First-principles data

At the DFT-r2SCAN level, a Ga atom (neighbours O at 1.83, 1.84 and 1.89 Å; H at 1.56 Å; nearest metal Ga at 3.12 Å; 1.5 Å from the defect) at an O vacancy holding two H (charge +2; as one H on metal and a hydroxyl; the missing O was bonded to 3 Ga; nearest metals Ga at 1.5 Å, Zn at 2.9 Å, Ga at 3.0 Å, Ga at 3.0 Å and Ga at 3.0 Å) in a-In–Ga–Zn–O with cation ratio In:Ga:Zn = 1:4:1 (remark: such values missed their lab check; a learned potential made the glass; includes a lasting rearrangement of the glass) shows a ⁷¹Ga quadrupole coupling constant (C_Q) of -19.7 MHz and a quadrupole asymmetry parameter η of 0.44.
At the DFT-r2SCAN level, a Ga atom (bonded to 4 O at 1.82 to 1.95 Å) in amorphous In-Ga mixed oxide with a molar In-to-Ga ratio of 2:1 (defect-free quenched configuration #5) (remark: such values missed their lab check; a learned potential made the glass) shows a ⁷¹Ga quadrupole coupling constant (C_Q) of 22.7 MHz and a quadrupole asymmetry parameter η of 0.36.
At the HSE06 on r2SCAN geometries level, a Ga atom (bonded to 4 O; 2.40 Å from the defect) at interstitial H (charge +1; as a hydroxyl; nearest metals Ga at 2.4 Å, Zn at 2.6 Å, Zn at 2.9 Å, Ga at 3.2 Å and Zn at 3.2 Å) in amorphous Ga-Zn mixed oxide with a molar Ga-to-Zn ratio of 1:1 (remark: such values missed their lab check; a learned potential made the glass; includes a lasting rearrangement of the glass) shows a ⁷¹Ga quadrupole coupling constant (C_Q) of -16.8 MHz.
According to DFT-r2SCAN, a Ga atom (bonded to 5 O; 3.63 Å from the defect) at interstitial H (charge -1; as a hydroxyl; nearest metals Ga at 2.3 Å, Zn at 2.5 Å, Zn at 3.0 Å, In at 3.2 Å and Zn at 3.4 Å) in a-In–Ga–Zn–O with cation ratio In:Ga:Zn = 1:3:2 (remark: such values missed their lab check; a learned potential made the glass; metals trap two of the electrons, and in HSE06 such forms are almost never as stable as charge +1) has a ⁷¹Ga quadrupole coupling constant (C_Q) of -20.2 MHz and a quadrupole asymmetry parameter η of 0.45.
At the HSE06 on r2SCAN geometries level, a Ga atom (bonded to 4 O; 2.71 Å from the defect) at interstitial H (charge -1; as a hydroxyl; nearest metals Ga at 2.4 Å, Zn at 2.7 Å, Ga at 2.7 Å, Ga at 3.0 Å and Zn at 3.1 Å) in amorphous Ga-Zn oxide (Ga:Zn = 2:1) (remark: such values missed their lab check; a learned potential made the glass; metals trap two of the electrons) shows a ⁷¹Ga quadrupole coupling constant (C_Q) of 8.2 MHz.
At the HSE06 on r2SCAN geometries level, a Ga atom (with a share of the trapped electrons; neighbours O at 1.82, 1.88 and 1.94 Å; nearest metal Zn at 2.45 Å; 1.28 Å from the defect) at an O vacancy (charge 0; the missing O was bonded to 1 In, 1 Ga and 2 Zn; nearest metals Ga at 1.3 Å, Zn at 1.8 Å, Zn at 1.9 Å, In at 2.4 Å and In at 3.3 Å) in a-In–Ga–Zn–O with cation ratio In:Ga:Zn = 2:3:1 (remark: such values missed their lab check; a learned potential made the glass) shows a ⁷¹Ga quadrupole coupling constant (C_Q) of 21.4 MHz and a quadrupole asymmetry parameter η of 0.50.
At the HSE06 on r2SCAN geometries level, a Ga atom (bonded to 4 O; to 5 O without the defect; 2.04 Å from the defect) at an O vacancy (charge +2; the missing O was bonded to 3 Ga; nearest metals Ga at 2.0 Å, Ga at 2.0 Å, Ga at 2.3 Å, Ga at 2.8 Å and Ga at 3.0 Å) in amorphous In-Ga mixed oxide with a molar In-to-Ga ratio of 1:5 (remark: such values missed their lab check; a learned potential made the glass) shows a ⁷¹Ga quadrupole coupling constant (C_Q) of 17.4 MHz.
According to HSE06 on r2SCAN geometries, a Ga atom (bonded to 4 O; 2.85 Å from the defect) at an O vacancy with one H 2.5 Å away (charge -1; as H on metal; the missing O was bonded to 3 In; the metals nearest to the vacant site are In at 1.6 Å, In at 1.9 Å, In at 2.2 Å, Ga at 3.2 Å and In at 3.5 Å) in amorphous In-Ga mixed oxide with a molar In-to-Ga ratio of 1:1 (remark: such values missed their lab check; a learned potential made the glass; metals trap two of the electrons, and in HSE06 such forms are almost never as stable as charge +1; the sign means little, as η is near 1) has a ⁷¹Ga quadrupole coupling constant (C_Q) of -21.0 MHz.
At the LAK on r2SCAN geometries level, a Ga atom (bonded to 4 O; 3.67 Å from the defect) at an O vacancy with one H 3.5 Å away (charge -1; as H on metal; the missing O was bonded to 1 Ga and 3 Zn; the metals nearest to the vacant site are Zn at 1.5 Å, Ga at 1.7 Å, Zn at 2.0 Å, In at 3.3 Å and Ga at 3.5 Å) in a-In–Ga–Zn–O with cation ratio In:Ga:Zn = 3:2:1 (remark: such values missed their lab check; a learned potential made the glass; metals trap two of the electrons, and in HSE06 such forms are almost never as stable as charge +1) shows a ⁷¹Ga quadrupole coupling constant (C_Q) of 17.2 MHz.
At the HSE06 on r2SCAN geometries level, a Ga atom (bonded to 4 O at 1.81 to 1.92 Å) (the higher in coupling of 2 such) in amorphous In-Ga mixed oxide with a molar In-to-Ga ratio of 1:2 (defect-free quenched configuration #6) (remark: such values missed their lab check; a learned potential made the glass) shows a ⁷¹Ga quadrupole coupling constant (C_Q) of 20.8 MHz.
According to DFT-r2SCAN, a Ga atom (bonded to 4 O; 3.81 Å from the defect) at an O vacancy with two H 2.2 and 4.7 Å away (charge +2; as one H on metal and a hydroxyl; the missing O was bonded to 2 In, 1 Ga and 1 Zn; the metals nearest to the vacant site are Zn at 2.0 Å, Ga at 2.1 Å, In at 2.5 Å, In at 2.9 Å and Ga at 3.2 Å) in a-In–Ga–Zn–O with cation ratio In:Ga:Zn = 1:2:1 (remark: such values missed their lab check; a learned potential made the glass) has a ⁷¹Ga quadrupole coupling constant (C_Q) of 15.2 MHz and a quadrupole asymmetry parameter η of 0.89.
According to DFT-r2SCAN, a Ga atom (bonded to 4 O; to 5 O without the defect; 3.37 Å from the defect) at an O vacancy holding two H (charge 0; as two H on metals; the missing O was bonded to 3 Ga; nearest metals Ga at 1.9 Å, Ga at 2.2 Å, Ga at 2.6 Å, Ga at 2.7 Å and Ga at 2.9 Å) in amorphous Ga2O3 (remark: such values missed their lab check; a learned potential made the glass) has a ⁷¹Ga quadrupole coupling constant (C_Q) of 14.8 MHz and a quadrupole asymmetry parameter η of 0.87.
According to HSE06 on r2SCAN geometries, a Ga atom (with a share of the trapped electrons; neighbours O at 1.90, 1.91 and 1.98 Å; nearest metal Ga at 2.70 Å; 3.89 Å from the defect) at interstitial H (charge -1; as a hydroxyl; nearest metals In at 2.6 Å, In at 2.6 Å, In at 2.7 Å, In at 2.7 Å and In at 3.1 Å) in amorphous In-Ga mixed oxide with a molar In-to-Ga ratio of 3:1 (remark: such values missed their lab check; a learned potential made the glass; metals trap two of the electrons, and in HSE06 such forms are almost never as stable as charge +1; includes a lasting rearrangement of the glass) has a ⁷¹Ga quadrupole coupling constant (C_Q) of -21.7 MHz and a quadrupole asymmetry parameter η of 0.34.
According to LAK on r2SCAN geometries, a Ga atom (neighbours O at 1.82, 1.89 and 1.90 Å; H at 1.56 Å; nearest metal Zn at 2.83 Å; 1.56 Å from the defect) at interstitial H (charge -1; as H on metal; nearest metals Ga at 1.6 Å, Ga at 2.4 Å, Zn at 3.0 Å, Zn at 3.2 Å and Zn at 3.3 Å) in amorphous Ga-Zn mixed oxide with a molar Ga-to-Zn ratio of 1:2 (remark: such values missed their lab check; a learned potential made the glass; usually not the lowest form at this charge; includes a lasting rearrangement of the glass) has a ⁷¹Ga quadrupole coupling constant (C_Q) of 24.9 MHz and a quadrupole asymmetry parameter η of 0.71.
At the HSE06 on r2SCAN geometries level, a Ga atom (bonded to 5 O at 1.89 to 1.99 Å) in amorphous Ga-Zn mixed oxide with a molar Ga-to-Zn ratio of 5:1 (defect-free quenched configuration #4) (remark: such values missed their lab check; a learned potential made the glass) shows a ⁷¹Ga quadrupole coupling constant (C_Q) of 8.9 MHz.
At the HSE06 on r2SCAN geometries level, a Ga atom (bonded to 5 O; 3.49 Å from the defect) at an O vacancy (charge +2; the missing O was bonded to 4 Zn; nearest metals Zn at 2.1 Å, Zn at 2.6 Å, Zn at 2.8 Å, Zn at 2.9 Å and Ga at 3.5 Å) in a-In–Ga–Zn–O with cation ratio In:Ga:Zn = 1:3:6 (remark: such values missed their lab check; a learned potential made the glass) shows a ⁷¹Ga quadrupole coupling constant (C_Q) of -6.8 MHz.
At the DFT-r2SCAN level, a Ga atom (bonded to 4 O; 3.15 Å from the defect) at interstitial H (charge -1; as a hydroxyl; nearest metals Zn at 2.5 Å, Ga at 2.7 Å, Zn at 2.7 Å, In at 2.9 Å and In at 2.9 Å) in amorphous In-Ga-Zn oxide (In:Ga:Zn = 2:1:3) (remark: such values missed their lab check; a learned potential made the glass; it may ionize in a larger cell; metals trap two of the electrons, and in HSE06 such forms are almost never as stable as charge +1; includes a lasting rearrangement of the glass) shows a ⁷¹Ga quadrupole coupling constant (C_Q) of -14.5 MHz and a quadrupole asymmetry parameter η of 0.87.
At the DFT-r2SCAN level, a Ga atom (bonded to 4 O; 3.51 Å from the defect) at two interstitial H from a split H2 (charge 0; as one H on metal and a hydroxyl; the metals nearest to either H are Zn at 1.6 Å, Ga at 2.4 Å, Zn at 2.5 Å, Ga at 2.6 Å and Zn at 2.7 Å) in a-InGaZnO₄ (low density, 5.53 g/cc) (remark: such values missed their lab check; a learned potential made the glass) shows a ⁷¹Ga quadrupole coupling constant (C_Q) of 18.5 MHz and a quadrupole asymmetry parameter η of 0.23.